First-principles data

ωB97M-V//r2SCAN+rVV10 gives the reaction Mg(N2H4)2* + 2 Cl* → Mg vacancy + MgCl2(N2H4)2(g) at a top Mg atom (originally bonded to 5 Cl) on MgCl₂ (101̄4) (periodic surface cell, 1.56 nm² in area) (remark: not checked against measurements) an energy to desorb the etch product of 3.48 eV.

HSE06-D3(BJ)//r2SCAN+rVV10 predicts that the reaction Al(acac)3* → Al vacancy + Al(acac)3(g) at a top Al atom (originally bonded to 3 O and 3 F) on fluorinated α-Al₂O₃(0001) with 15.3 F/nm² (periodic surface cell, 1.37 nm² in area) (remark: not checked against measurements; a state may be metastable) has an energy to desorb the etch product of 1.36 eV.

RPBE//r2SCAN+rVV10 gives the reaction Zr(TMEDA)* + 4 F* → Zr vacancy + ZrF4(TMEDA)(g) (TMEDA = tetramethylethylenediamine) at a top Zr atom (originally bonded to 6 F) on (1̄11)-oriented β-ZrF₄ surface (periodic surface cell, 1.80 nm² in area) (remark: not checked against measurements) an energy to desorb the etch product of -0.58 eV.

rev-vdW-DF2//r2SCAN+rVV10 predicts that the reaction Mg(CF3COO)2* + 2 H* (on O) → Mg vacancy holding 2 H + Mg(CF3COO)2(g) at a top Mg atom (originally bonded to 5 O) on pristine MgO(100) surface (periodic surface cell, 1.41 nm² in area) (remark: not checked against measurements; a state may be metastable) has an energy to desorb the etch product of 3.04 eV.

rev-vdW-DF2//r2SCAN+rVV10 gives the reaction Ni(OiPr)* + Cl* → Ni vacancy + NiCl(OiPr)(g) at a top Ni atom (originally bonded to 5 Cl) on NiCl₂ (101̄4) (periodic surface cell, 1.44 nm² in area) (remark: not checked against measurements) an energy to desorb the etch product of 2.56 eV.

rev-vdW-DF2//r2SCAN+rVV10 gives the reaction Hf(hfac)* + 3 Cl* → Hf vacancy + HfCl3(hfac)(g) at a top Hf atom (originally bonded to 4 O and 3 Cl) on chlorinated (1̄11) facet of m-HfO₂ carrying 9.2 Cl per square nanometre (periodic surface cell, 1.31 nm² in area) (remark: not checked against measurements; includes the strain of a crowded layer; may include a rearrangement of the surface) an energy to desorb the etch product of 1.65 eV.

r2SCAN+rVV10 gives the reaction LaBr* + 2 F* → La vacancy + LaF2Br(g) at a top La atom (originally bonded to 9 F) on LaF₃ (0001) (periodic surface cell, 1.33 nm² in area) (remark: not checked against measurements) an energy to desorb the etch product of 6.45 eV.

RPBE//r2SCAN+rVV10 gives the reaction Ti(acac)* + 3 F* → Ti vacancy + TiF3(acac)(g) at a top Ti atom (originally bonded to 4 O and 2 F) on fluorinated anatase TiO2(101), with 10.3 F per nm² (1.16 nm² cell) (remark: not checked against measurements) an energy to desorb the etch product of 0.66 eV.

rev-vdW-DF2//r2SCAN+rVV10 gives the reaction Hf(py)2* + 4 F* → Hf vacancy + HfF4(py)2(g) (py = pyridine) at a top Hf atom (originally bonded to 6 F) on HfF₄ (100) (periodic surface cell, 1.52 nm² in area) (remark: not checked against measurements; a state may be metastable) an energy to desorb the etch product of 3.23 eV.

r2SCAN+rVV10 predicts that the reaction Zr(C2H5)3* + F* → Zr vacancy + ZrF(C2H5)3(g) at a top Zr atom (originally bonded to already come out onto the surface, 6.4 Å from its site, and has 6 F) on fluorinated (1̄11)-oriented slab of monoclinic ZrO₂ with 18.0 × 10¹⁴ fluorine atoms per cm² (1.33 nm² cell of a rebuilt version of the surface) (remark: not checked against measurements; includes a rearrangement of the surface; the surface has many rebuilt forms, and lower ones may exist; the surface is metastable, as it has a lower form) has an energy to desorb the etch product of 2.27 eV.

r2SCAN+rVV10 predicts that the reaction Co(CH3)* + Cl* → CoCl(CH3)(g) at the added Co atom (originally bonded to 4 Cl) on CoCl2(10-14) with one added CoCl2 unit (1.49 nm² cell) (remark: not checked against measurements; another spin state is close in energy) has an energy to desorb the etch product of 1.56 eV.

ωB97M-V//r2SCAN+rVV10 predicts that the reaction HfI3* + F* → Hf vacancy + HfFI3(g) at a top Hf atom (originally bonded to 6 F) on amorphous HfF4 (1.39 nm² cell) (remark: not checked against measurements; a state may be metastable; one site of one small amorphous model) has an energy to desorb the etch product of 2.74 eV.